At the rVV10 level, a freestanding sheet of Al2Te5 [C2/m, monoclinic] (2 layers) shows a valence band maximum below the vacuum level of 4.97 eV.